DFT results

AsSb2S4 (R-3m, No. 166) was studied in rVV10, where its density of states within about 0.2 eV of the Fermi energy equals 0.392 states/eV per atom.

C2H12Ga2N2 (P21/c) was studied in PET-OMat-S+D3(BJ) (machine-learned potential) (remark: without LO-TO splitting), where its highest-frequency Γ mode without LO–TO splitting equals 3347 cm^-1.

ordered Sn0.5Ge0.5Te (P4/mmm, No. 123) was studied in LDA, where its G_H equals 38.77 GPa, its Young's modulus (Voigt–Reuss–Hill average) equals 93.57 GPa, its second-order elastic constant C11 equals 102.1 GPa, its second-order elastic constant C12 equals 58.66 GPa, its second-order elastic constant C13 equals -0.22 GPa and its second-order elastic constant C33 equals 157.7 GPa.

Within GGA-PBEsol, PdAu6In (I4/mmm, No. 139) is found to have a density of states within about 0.2 eV of the Fermi energy of 0.306 states/eV per atom.

Ba2BiBr (R-3m) was studied in r²SCAN, where its ΔH_f equals -1.8 eV/atom.

Within HSE, Zr2MnIr2CuAl2 (P-4m2, No. 115) (remark: without LO-TO splitting) is found to have a highest-frequency Γ mode without LO–TO splitting of 343 cm^-1.

Na2PtS2 (Immm, No. 71) was studied in PET-OMAD-S+D3(BJ) (machine-learned potential), where its average volume per atom equals 18 Å^3/atom.

La3B2C2N2 (C2/m, No. 12) ((100) plane strained biaxially by -0.5%) was studied in r²SCAN, where its density of states within about 0.2 eV of the Fermi energy equals 0.221 states/eV per atom, its energy relative to the unstrained structure equals 0.559 meV per atom and its ⟨σ_∥⟩ (tension positive) equals -0.973 GPa.

Ru2Ir9Co (P4/mmm) (-1% biaxial strain in the (100) plane) was studied in r²SCAN (remark: doubtful), where its maximum local spin moment equals 1.868 μB.

VMoS2Se2 (R3m, No. 160) was studied in rev-vdW-DF2, where its density of states within about 0.2 eV of the Fermi energy equals 0.287 states/eV per atom, its spin polarization P close to the Fermi level equals -44.51 % and its maximum local spin moment equals 0.738 μB.

SrNbNO2 (Ima2, No. 46) was studied in HSE, where its a equals 7.956 Å, its b-axis lattice constant equals 5.759 Å, its c lattice constant equals 5.824 Å, its crystal density equals 5.639 g/cm3, its mean NN distance equals 2.035 Å and its minimum first-shell distance around O equals 1.940 Å.

As2SeTe2 (R-3m) was studied in optB88-vdW (remark: doubtful), where its harmonic mean of the directional hole effective masses equals 0.255 m_e.

Within HSEsol, Nb5CrN6 (C2/m, No. 12) (remark: not the ground state) is found to have a calculated band gap E_g of 0.0 eV.

Within r²SCAN, WAu3 (Pmmn, No. 59) is found to have an average volume per atom of 17 Å^3/atom.

Within LDA, TaVGe (I4/mmm, No. 139) is found to have an average volume per atom of 15 Å^3/atom.

TiMnAu6 (P4/mmm) was studied in BEEF-vdW, where its average volume per atom equals 18 Å^3/atom.

TaCl3Br (C2/m, No. 12) was studied in LDA, where its average volume per atom equals 23 Å^3/atom.

Within optB88-vdW, HfRh4Zn2Si (P4/mmm, No. 123) is found to have a density of states within about 0.2 eV of the Fermi energy of 0.222 states/eV per atom.

RaCr2Bi2 (I4/mmm, No. 139) (pressure: 0.5 GPa) was studied in r²SCAN, where its a equals 4.860 Å, its c lattice constant equals 12.66 Å, its crystal density equals 8.307 g/cm3, its mean NN distance equals 3.033 Å, its minimum first-shell distance around Ra equals 3.839 Å and its maximum distance from Ra to its first-shell neighbors equals 3.990 Å.

In2Ge2O7 (indium digermanate) (P4_32_12, No. 96) (lattice parameters set to Y2Ge2O7 values) was studied in r²SCAN, where its calculated band gap E_g equals 1.9 eV. Experimentally, unstrained In2Ge2O7 (C2/m) has a band gap of 4.43 eV.

Within EAM (force field), NiAgAl2 (Fm-3m, No. 225) (remark: without LO-TO splitting) is found to have a highest-frequency Γ mode without LO–TO splitting of 216 cm^-1.

ScTlS2 (R-3m, No. 166) was studied in MACE-MPA-0 (machine-learned potential), where its average volume per atom equals 24 Å^3/atom.

Within MACE-MPA-0 (machine-learned potential), Zn2GeAs3 (Cm) is found to have a lowest Γ-point phonon frequency excluding acoustic modes (imaginary reported as negative) of 56.80 cm^-1.

MgHf3Pt2 (P4/mmm) was studied in optB88-vdW, where its density of states within about 0.2 eV of the Fermi energy equals 0.809 states/eV per atom.

Within GGA-PBEsol, GdCu2O4 (I4_1/a, No. 88) is found to have a lowest Γ-point phonon frequency excluding acoustic modes (imaginary reported as negative) of 138.1 cm^-1.

Within r²SCAN, KNiAu3C6N6 (P312, No. 149) (remark: doubtful) is found to have a ΔH_f of 0.1 eV/atom.

Within HSE, Zn3STe2 (P3m1) (+0.5% uniaxial strain along [1-100]) is found to have a calculated band gap E_g of 1.2 eV.

Mn3Al2Ge (Cmmm, No. 65) was studied in PET-OMat-S (machine-learned potential), where its ΔH_f equals -0.2 eV/atom.

Within MACE-MPA-0 (machine-learned potential), HfZr2VN4 (C2, No. 5) is found to have a lowest Γ-point phonon frequency excluding acoustic modes (imaginary reported as negative) of 48.70 cm^-1.

Within GGA-PBEsol, LaLiCdAs2 (P3m1, No. 156) ((0001) plane strained biaxially by +1.5%) is found to have a harmonic mean of the directional hole effective masses of 0.231 m_e, an energy relative to the unstrained structure of 3.623 meV per atom and a ⟨σ_∥⟩ (tension positive) of 1.674 GPa.

Sc2Si2O7 (scandium pyrosilicate) (Fd-3m, No. 227) (lattice parameters set to Sc2Ti2O7 values) was studied in r²SCAN0, where its calculated E_g^dir equals 6.200 eV.

C6H9N3S2 (P2_1, No. 4) ((001) plane strained biaxially by +1.2%) was studied in LDA, where its calculated band gap E_g equals 1.9 eV.